Simulation summary

## SrRu₂Si₂ (space group I4/mmm)
r²SCAN results
energy of formation: -0.7 eV/atom

## Ca₃AcCu₃Si₃ (space group P2₁/m)
r²SCAN results
energy of formation: -0.5 eV/atom